Crystal, System, Functional, Remark, per-cell infrared absorption intensity for light polarized normal to the surface [km/mol]
amorphous SiO2 slab bearing 4.1 OH per square nanometer of surface, "band of the torsion of OH bonded to Si (one mode per cell) at the reacting site after the step O-H* + SiH3(NiPr2) → O-SiH3* + HNiPr2, in-plane cell area of 1.5 nm²", rev-vdW-DF2, "not checked against measurements; one small patch, and a learned potential made the glass; the product may have lower forms; less sure, as it couples to atoms that were held", 20